DFT results

a free-standing (111) film of 5 cation layers cut from cubic (Fm-3m) HfO2 (with 4 H2O taken up on each face per 44 Å² cell) was studied in PBEsol on r²SCAN+rVV10 geometries (remark: the same calculation in r2SCAN+rVV10 missed its lab check; the film left that phase as it relaxed, and what it became depends on the search; the bare film was held to its symmetry), where its mean H$_{2}$O uptake energy per molecule, relative to the adsorbate-free film (negative if downhill) equals -1.151 eV. a free-standing (100) film of 8 cation layers cut from tetragonal (P42/nmc) Hf0.5Zr0.5O2 (indexed on a 3.6 × 3.6 × 5.2 Å cell, Hf and Zr in alternate planes, with 1 × (O replaced by NH) on each face per 37 Å² cell) was studied in PBEsol on r²SCAN+rVV10 geometries (remark: not checked against measurements; the film left that phase as it relaxed, and what it became depends on the search; rough, as the bare film leaves this phase), where its surface functionalization energy per O replaced by NH (from the bare film, reactant NH$_{3}$, byproduct H$_{2}$O, negative if downhill) equals 1.113 eV.